According to HSE06, CsScMnI6 (P312) (+3% (0001) biaxial strain, out-of-plane dimension fixed) has a net spin moment of 0.6 μB/atom.
According to rev-vdW-DF2, Ti3S4Te2 (P-3m1) (-0.75% biaxial strain in the (0001) plane) has a density of states N(E) averaged over approximately EF ± 0.2 eV of 0.420 states/eV per atom, a strain energy of 1.206 meV/atom and a mean in-plane stress σ∥ (positive = tensile) of -1.085 GPa.
At the GGA-PBEsol level, Cs2Cd2SbBi (P4mm) shows a mean atomic volume of 36 Å³/atom.
According to PET-OMat-S (machine-learned potential), CaNi4In2Sn (R-3m) has a mean atomic volume of 18 Å³/atom.
According to HSE06, Sr2TiMoO6 (Fm-3m) has a bulk modulus B of 198 GPa.
According to PET-OMat-S (machine-learned potential), Co2Pt2Ni (Imm2) has a G_Hill of 81.64 GPa, a modulus of elasticity (Hill average) of 215.8 GPa, a VRH Poisson's ratio of 0.322, a vL (polycrystal) of 4.628 km/s, a shear sound speed (polycrystalline) of 2.372 km/s and a Debye temperature (elastic) of 336.7 K.
According to r²SCAN+rVV10, Sc2TiLaO6 (R3) has a density of states N(E) averaged over approximately EF ± 0.2 eV of 0.595 states/eV per atom, a spin polarisation of the electronic states near the Fermi level of 100 % and a maximum local spin moment of 0.781 μ_B.
According to BEEF-vdW, ordered Al0.75Ga0.25P0.25As0.75 (Cm) (remark: doubtful: it includes the strain energy of another functional's geometry) has an E_form of -0.5 eV per atom.
According to PET-OMat-S+D3(BJ) (machine-learned potential), ordered BeSiP1.5As0.5 (Pm) (P1 ordering, 50% unlike pairs) has a mean atomic volume of 17 Å³/atom.
At the rVV10 level, C12H8AgN5O3 (C2) shows a hole effective mass mh* harmonically averaged over directions of 3.624 m_e.
According to PET-MAD-S 1.6 (machine-learned potential), ordered Sr2AsCl0.5Br0.5 (P-1) has a mean atomic volume of 32 Å³/atom.
At the GGA-PBEsol level, Fe3Pd8 (C2/m) shows a vL (polycrystal) of 5.167 km/s, a shear sound speed (polycrystalline) of 2.562 km/s and a Debye temperature (elastic) of 355.8 K.